First-principles data

Crystal, Symmetry, Case, Theory, Result
MoRu5, Amm2, "W substituting for Mo, 1 in 6", r2SCAN, average DOS within approximately ±0.4 eV of the Fermi level 0.836 states/eV per atom
Ge2BiSb3Te8, Cm, -, HSE03, computed largest energy gap near the Fermi level 0.368 eV; computed HOMO-LUMO gap 0.368 eV